Crystal, Space group, Theory, Formation enthalpy [eV/atom]
MgSn2Se3, "Immm, #71", DFT-PBEsol, -0.68